Computed values

According to r2SCAN, the (1 1 1) face of scandium copper antimonide Sc₂CuSb₄ in P4̄m2, No. 115 has a surface energy of 0.59 J/m2.
According to r²SCAN+rVV10, CsGeKS₂ in P1̄, No. 2 has a volume of 33.2 Å³/atom.
At the r2SCAN level, the barium manganese rhenium oxide Ba₄MnRe₂O₁₂ in R3̄m, No. 166 shows a net magnetic moment of 0.00 μB/atom.
At the PBEsol level, the samarium palladium indium antimonide Sm₈Pd₇InSb₁₆ in I4̄m2, No. 119 shows a formation energy of -0.84 eV/atom.
At the r²SCAN+rVV10 level, MgIn2S4 in C2/m shows a Debye mean of the sound speeds of 3.20 km/s, a highest sound speed in any direction of 5.58 km/s, a lowest sound speed in any direction of 2.49 km/s, an acoustic impedance of a polycrystal of 21.2 MRayl and a least lattice thermal conductivity at 300 K by Cahill's model of 0.72 W/(m K).
According to r2SCAN, the (1 3 1) face of scandium bismuth sulfide Sc₄BiS₂ in Cmcm, No. 63 has a surface energy of 0.90 J/m2.
According to DD-RSH-CAM with spin-orbit coupling, H₃La₂O₉Sb₃ in Pnma, No. 62 has a computed excess of the least direct gap over the band gap by DD-RSH-CAM of 0.01 eV.
According to G0W0 with spin-orbit coupling, the barium bismuth oxide BaBi₂O₄ in C2/m, No. 12 has a computed band gap of 4.02 eV.
According to r²SCAN+rVV10, the (112̄0) face of zirconium titanium telluride ZrTiTe₃ in P3̄1c, No. 163 has a work function of 4.85 eV.
According to PBEsol, the (101̄0) face of CHf₂Sn MAX phase has a work function of 3.84 eV.
According to r2SCAN, ordered Mg₀.₇₅Cd₀.₂₅S in I4̄2m, No. 121 has an electronic permittivity by r2SCAN of 4.12.
According to the study of a defect (r²SCAN, against HSE06's band edges), Pd_In in wurtzite AsIn in P6₃mc, No. 186 has a defect's formation energy in mid-gap, under the growth that favours it of 2.03 eV.